vdW-DF-C09 predicts that a perovskite ZnGeO3(100) slab (space group Pnma, orthorhombic) (10.1 Å film) (remark: doubtful: it includes the strain energy of another functional's geometry) has a γ_surf of 1.6 J/m².
HISS gives trigonal Ti6N2O (space group P-31m, trigonal) a density of states within about 0.2 eV of the Fermi energy of 0.347 states/eV per atom.